Simulation summary

gas-phase reaction Hf(CH3O)(MeCp)2(CH3) → Hf(cyclo[C(CH2)CHCHCHCH])(MeCp)(CH3) + CH3OH by RPBE//PBE0-D3(BJ) (remark: not checked against measurements) → Δ_rH(298 K) 187.8 kJ/mol
the gas-phase reaction SiMe2(OMe)2 + NH3 → SiMe2(NH2)(OMe) + MeOH by CCSD(T)//PBE0-D3(BJ) (remark: not checked against measurements) → ΔH_rxn at 298 K 52.6 kJ/mol
the gas-phase protolysis Pt(MeCp)(CH3)3 + N2H4 → Pt(NH2NH)(CH3)3 + MeCpH, MeCpH: 1-methylcyclopentadiene by PBE0-D3(BJ)//ωB97X-D3(BJ) (remark: the same calculation in ωB97M-V missed its lab check on transition metals' reaction enthalpies) → Δ_rH(298 K) 136.1 kJ/mol
gas-phase abstraction Rh(acac)3 + OH → Rh(CH3C(O)CHC(CH2)O)(acac)2 + H2O, acac: acetylacetonate by r2SCAN-D4//ωB97X-D3(BJ) (remark: the same calculation in ωB97M-V missed its lab check on transition metals' reaction enthalpies) → Δ_rH(298 K) -107.2 kJ/mol
gas-phase reaction GaH2(OiPr) → GaH + iPrOH by CCSD(T)//PBE0-D3(BJ) (remark: not checked against measurements) → ΔH_rxn at 298 K 126.5 kJ/mol
reaction of MoF₆ with N₂H₄ to form Mo(NH₂NH)F₅ and HF in the gas phase by PBE0-D3(BJ)//ωB97X-D3(BJ) (remark: the same calculation in ωB97M-V missed its lab check on transition metals' reaction enthalpies) → Δ_rH(298 K) -35.3 kJ/mol
gas-phase reaction Ta(OMe)5 + H2S → Ta(OMe)4(SH) + MeOH by PBE0-D3(BJ) (remark: not checked against measurements) → ΔH_rxn at 298 K 11.7 kJ/mol, ΔS_rxn at 298 K and 1 bar 16 J/(mol K)
gas-phase reaction TiCpCl3 → TiCl3 + Cp by CCSD(T)//PBE0-D3(BJ) (remark: not checked against measurements) → Δ_rH(298 K) 329.9 kJ/mol